First-principles data

crystal; space group; theory; remark; ΔE_mix vs. I-4m2 CaNbIr2Al and I-4m2 CaNbIr2Zn [meV per atom]
Ca3Nb3Ir6Al2Zn; F222; r2SCAN-L; doubtful: it includes the strain energy of another functional's geometry; -6.076